Formula  Space group  Theory  Remark  Result
ScGeTe3  P-31m, #162  HSE06+D3(BJ)  -  elastic constant C13 16.46 GPa; elastic constant C33 43.77 GPa; elastic constant C44 18.13 GPa; Poisson's ratio (Hill average) 0.227
Ca2Ba2As2O  I4/mmm, #139  HSE06  -  elastic constant C13 21.89 GPa; elastic constant C33 82.72 GPa; elastic constant C44 26.02 GPa; Poisson's ratio (Hill average) 0.216; longitudinal speed of sound in a polycrystal 4.528 km/s; transverse speed of sound in a polycrystal 2.724 km/s
PdCaH6  R-3m, #166  PBEsol+SOC  -  elastic constant C13 22.29 GPa; elastic constant C33 79.73 GPa; elastic constant C44 25.40 GPa; Poisson's ratio (Hill average) 0.227; longitudinal speed of sound in a polycrystal 4.785 km/s; transverse speed of sound in a polycrystal 2.845 km/s
TlMgAsCl6  P312, #149  LDA  -  elastic constant C13 20.42 GPa; elastic constant C33 18.66 GPa; elastic constant C44 11.89 GPa; Poisson's ratio (Hill average) 0.350; longitudinal speed of sound in a polycrystal 3.071 km/s; transverse speed of sound in a polycrystal 1.476 km/s
Ga3AlFe2O8  R-3m, #166  PBEsol  not the ground state  elastic constant C13 120.8 GPa; elastic constant C33 305.9 GPa; elastic constant C44 62.06 GPa; largest spin moment on one atom 3.285 μB; Poisson's ratio (Hill average) 0.336; longitudinal speed of sound in a polycrystal 7.151 km/s
Zn2FeZr3  P4/mmm, #123  PBEsol  -  elastic constant C13 103.9 GPa; elastic constant C33 159.5 GPa; elastic constant C44 25.79 GPa; largest spin moment on one atom 0.920 μB; Poisson's ratio (Hill average) 0.373; longitudinal speed of sound in a polycrystal 4.821 km/s
SrBaRb2Sb2  P-4m2, #115  PBEsol  -  elastic constant C13 12.45 GPa; elastic constant C33 35.92 GPa; elastic constant C44 6.88 GPa; Poisson's ratio (Hill average) 0.315; longitudinal speed of sound in a polycrystal 2.862 km/s; transverse speed of sound in a polycrystal 1.487 km/s
Pt2Ta  I4/mmm, #139  PBEsol  -  elastic constant C13 190.2 GPa; elastic constant C33 497.6 GPa; elastic constant C44 103.5 GPa; Poisson's ratio (Hill average) 0.378